Calculated properties

Q: What does r²SCAN give for the complex formed by substitutional N and substitutional Si in alpha-germanium (at the measured lattice, charge 0, Cs symmetry, local vibrational mode: the 5th highest of 5)?
A: The kinetic energy distribution (KED) fraction for one germanium atom 2.42 Å from the defect's silicon is 0.02 and the angle between ⟨111⟩ and the displacement of the defect Si atom is 21 deg.

Q: What does r²SCAN give for cation-deficient wurtzite ZnO with 4.17% of cation sites vacant to compensate Ge on 4.17% of cation sites (no applied stress, one SQS realization with cell contents Zn<sub>44</sub>Ge<sub>2</sub>O<sub>48</sub>) (remark: not checked against measurements)?
A: The a-axis length is 3.236 Å and the c is 5.205 Å.

Q: What does ωB97M-V/SMD//B3LYP-D4 give for the first intermediate in the aqueous cleavage of the Si-O bond of SiF2-O in the ring SiF2O(SiH2O)2 (a cluster model of strained SiO2) by HF with H3O⁺ (3 further explicit waters, etchant at 1 mol/L, its parts already together, associative path; at this point: adduct)?
A: The Si-O Wiberg bond order (bond to the leaving group) is 0.53, the IAO atomic charge at the Si centre is 2.00 e and the IAO atomic charge on the departing O atom is -0.99 e.

Q: What does r²SCAN give for Al on Si's site next to interstitial Cu in diamond cubic Si (space group Fd-3m) (charge 0, C3v symmetry, atom: the defect's Al, with 4 Si and 1 Cu as neighbours)?
A: The ω<sub>E</sub> (stiffest axis, all other atoms clamped) is 438 cm⁻¹, the Einstein wavenumber along the intermediate principal axis (all other atoms fixed) is 283 cm⁻¹, the Einstein wavenumber along the softest principal axis (all other atoms fixed) is 278 cm⁻¹ and the ω<sub>E</sub> (stiffest axis, all other atoms clamped, 64-site cell, 1 k-point) is 445 cm⁻¹.

Q: What does DFT-LDA give for polar orthorhombic (Pca21) Hf0.5Zr0.5O2 with Sr on 3.12% of the cation sites and compensating vacancies on 1.56% of the O sites ((111) film at 0% biaxial strain, one quasi-random Zr16Hf15SrO63 cell, single domain, axis 1 the long one and 3 along the polarization as counted from fluorite) (remark: not checked against measurements)?
A: The d33,f (clamped film, out-of-plane) is -2.18 pm/V.

Task: estimate the rev-vdW-DF2 result for an ordered monolayer of the phosphonic acid C11H26NO3P (R-PO(OH)2 → RPO3H* + ½ H2, R = 11-aminoundecyl) on adsorbate-free Ru(0001) surface (3.17 × 10¹⁴ molecules/cm², 1 per cell) (remark: this kind of calculation missed its lab check; such tilts were far too large).
Answer: angle between the chain axis and the surface normal 54 deg

Task: estimate the PBE0-D3(BJ) on r²SCAN+rVV10 geometries result for the reaction Ga-O + H2 → Ga-H + H-O of one molecule with one Ga-O bond in glassy InGaZnO<sub>4</sub> (attack on the Ga of one GaO4 unit, at a 1.84 Å bond selected for a low-lying product, leaving O shared by 2 Ga and 1 Zn at 89° and 96° to that bond) (remark: not checked against measurements; a learned potential made the glass; the search is unsure in glasses with a metal).
Answer: pre-reactive complex energy relative to the separated reactants (free molecule and empty glass) 0.86 eV

Q: What does r²SCAN+rVV10 give for cadmium-doped wurtzite ZnO (16.7% of cation sites) (zero stress, single Zn<sub>40</sub>Cd<sub>8</sub>O<sub>48</sub> SQS, homogeneous polarization switching via the nonpolar h-BN-like phase) (remark: this method missed its lab check; real films switch at far lower fields)?
A: The intrinsic coercive field for forward switching, from the steepest slope of the energy path is 16.4 MV/cm and the intrinsic coercive field from the maximum slope of the switching path, backward is 16.3 MV/cm.

Q: What does GGA-PBEsol give for the close-packed steps (A and B in turn) on the (0001) surface of Ti (space group P63/mmc) (unreconstructed, one layer high, from the vicinal (01-16) surface with terraces 7.5 Å wide, mean of two alternating steps, mean over the Ti atoms with 7 neighbours within 3.41 Å)?
A: The atomic shift from the bulk-truncated position perpendicular to the vicinal plane (positive toward the vacuum) is -0.20 Å, the average bond length change relative to bulk is -2.8 % and the mean energy of the filled d states (E<sub>F</sub> set to zero) is -0.99 eV.

Task: estimate the r²SCAN+rVV10 on rescaled rev-vdW-DF2 geometries result for the Ga_Ni substitutional defect 3.8 Å beneath the Ni-terminated (100) surface of δ-Ni<sub>2</sub>Si (cell edges b₀ < a₀ < c₀, Ga sits off the site in the optimized structure) (remark: the same calculation in rev-vdW-DF2 missed its lab check on pure metals; the clean slab may be magnetic; a host atom moved far off its site).
Answer: energy to replace one nickel atom with gallium, referred to gaseous GaH<sub>3</sub> less 3/2 H<sub>2</sub> and to ferromagnetic solid nickel -0.40 eV

Q: What does GGA-PBEsol give for a 5-atom Pt cluster on TiN(111) terminated by a complete O layer at the positions of the next N layer (lowest-energy geometry found, no chemical reaction with the support) (remark: the same calculation in r2SCAN+rVV10 missed its lab check; rests on an intact structure that is metastable against reacting with the surface; a cluster changed between flat and heaped in this method; an idealized termination; the flat form isn't level)?
A: The energy per atom to break the cluster up completely into isolated adatoms on the surface is 1.99 eV, the formation energy per atom relative to the bulk metal is 2.40 eV and the E<sub>frag</sub> (3 + 2 atoms, fragments adsorbed) is 3.34 eV.

Task: estimate the LC-ωPBE-D3(BJ)/SMD//B3LYP-D4 result for the aqueous cleavage of the Si-P bond of SiH2(OH)-PH2 (a cluster model of phosphorus-doped silicon) by HF (3 further explicit waters, etchant at 1 mol/L, associative path) (remark: this method missed its lab check; the change with temperature is unreliable).
Answer: log₁₀(k<sub>TST</sub>/s⁻¹) per bond (80 °C, [etchant] = 1 M) 3.4

Q: What does harmonic transition-state theory on optB88-vdW//rev-vdW-DF2 give for C–N bond scission of adsorbed CN to C* and N* on Cu(111) (remark: the same calculation in rev-vdW-DF2 missed its lab check on barriers; the surface itself rearranges)?
A: The log10 of the forward rate constant in s⁻¹ at 200 °C is -29.9, the log10 of the forward rate constant in s⁻¹ at 300 °C is -22.7 and the log10 of the forward rate constant in s⁻¹ at 400 °C is -17.7.

Q: What does PBEsol on r²SCAN geometries give for amorphous MgAl<sub>2</sub>O<sub>4</sub> with one added Al atom (in charge state +3, E<sub>F</sub> = (E<sub>VBM</sub> + E<sub>CBM</sub>)/2, averaged over the most favourable site per cell) (remark: not checked against measurements; a learned potential made the glass)?
A: The solution energy with respect to elemental bulk Al is -1.80 eV and the insertion energy relative to an isolated Al atom is -5.61 eV.

Task: estimate the r²SCAN+rVV10 result for atomic Cl on single-layer graphene (isolated adatom) (remark: not checked against measurements).
Answer: adatom binding energy relative to the free atom (negative = bound) -0.870 eV

Task: estimate the r²SCAN ΔSCF result for the mean line of the regular N atoms inside the electrode in a stack of amorphous Ta2O5 between TiN(001) electrodes with 5.2 more O per nm² (remark: one small model of the interface).
Answer: N 1s BE (vs. E<sub>F</sub>, calibrated to one measured line) 397.26 eV

Task: estimate the ωB97M-V/SMD//B3LYP-D4 with no outer waters result for aqueous [ReO3(HO2)(H2O2)(H2O)] (distorted octahedral, singlet, ligand bound by 1 O and 1 OH, protonated at O ×2 and coordinated O; ligand, in any protonation state: peroxide).
Answer: Wiberg bond index (WBI) for Re–O(ligand) 0.53, Wiberg bond order from Re to the ligand's OH 0.14, minimum Wiberg index of the Re=O bonds 1.49, largest Wiberg index of the Re–oxido bonds 1.57 and WBI(Re–OH₂) 0.22

Q: What does PBEsol + Boltzmann transport give for Ru-terminated CsCl-type RuAl(111) with a flat, clean surface (primitive surface cell) (remark: the same calculation in r2SCAN missed its lab check on pure metals; a lower electronic state was found but not used)?
A: The non-specularity 1 − p of electron scattering (0 if specular) is 0.820, the surface-scattering contribution to the resistivity–thickness product per surface, thick-film limit is 9.42 μΩ cm nm, the pre-relaxation diffuseness 1 - p of electron scattering (0 if perfectly specular) is 0.812 and the (ρ − ρ<sub>bulk</sub>)·d per surface of a thick film in the fully diffuse limit is 11.49 μΩ cm nm.

Task: estimate the r²SCAN result for a Zn atom (bonded to 5 O; 2.58 Å from the defect) at an O vacancy (charge 0; the missing O was bonded to 1 Ga and 2 Zn; nearest metals Zn at 1.6 Å, Ga at 1.6 Å, Zn at 2.2 Å, Zn at 2.6 Å and Ga at 3.3 Å) in amorphous indium gallium zinc oxide with an atomic ratio of In:Ga:Zn = 1:3:6 (remark: such values missed their lab check; a learned potential made the glass).
Answer: ⁶⁷Zn NQCC (C_Q) 18.0 MHz and η<sub>Q</sub> 0.53

Task: estimate the GGA-PBEsol result for a single Cu adatom on the W(110) surface whose outermost layer is one-quarter Co (remark: not checked against measurements; the added element's arrangement is assumed).
Answer: minimum activation energy for surface diffusion by hopping 0.562 eV

Task: estimate the r²SCAN-D4//ωB97X-D3(BJ) result for the gas-phase dissociative ionization e⁻ + disilazane → SiH3NH⁺ (rearranged) + SiH3 + 2 e⁻ (remark: not checked against measurements).
Answer: thermochemical onset at 0 K 10.31 eV

Task: estimate the ωB97X-D3(BJ) result for gaseous quintet NiH2Cl2 (remark: a species has a lower, rearranged form; a species is a high-lying quintet, not what would really form).
Answer: permanent electric dipole moment (μ) 1.10 D

Q: What does HSE give for P42/nmc HfO<sub>2</sub> with 6.25 cation% Si layered plane by plane into adjacent cation planes normal to the polar phase's c-axis (Hf<sub>30</sub>Si<sub>2</sub>O<sub>64</sub> supercell, cell shape and volume relaxed to zero stress) (remark: the same calculation in r2SCAN+rVV10 missed its lab check; the tetragonal cell is distorted, and is tetragonal only on average; the cell is held, and may deform if free; linear only in small fields)?
A: The ⟨ε^S⟩, static relative permittivity is 33.2, the smallest eigenvalue of the static ε<sub>r</sub> tensor at zero strain change is 19.9, the intermediate principal static dielectric constant (strain-clamped) is 34.4 and the largest eigenvalue of the static dielectric tensor at fixed strain is 45.2.

Task: estimate the PBE0-D3(BJ)/SMD//B3LYP-D4 result for Si–O scission in SiO<sub>2</sub> by F⁻(aq) with NH<sub>4</sub>⁺(aq) (cluster model: Si(OH)<sub>2</sub>F-OSi(OH)<sub>3</sub>) (reactants plus 3 explicit H2O, preformed etchant complex conc. 1 M, associative mechanism) (remark: this method missed its lab check).
Answer: free energy of the pre-reaction complex with respect to the isolated reactants at 25 °C -13.3 kJ mol⁻¹, Gibbs energy of activation Δ‡G for TS1 measured from the isolated reactants (formation of the Si-F bond, 25 °C) 18.5 kJ mol⁻¹, Gibbs energy of the addition intermediate at 25 °C measured from the isolated reactants -3.3 kJ mol⁻¹, ΔG<sub>TS2</sub> relative to the free reactants (Si-O breaking, T = 25 °C) 47.0 kJ mol⁻¹ and ΔG<sub>PC</sub> relative to isolated reactants (T = 25 °C) 6.2 kJ mol⁻¹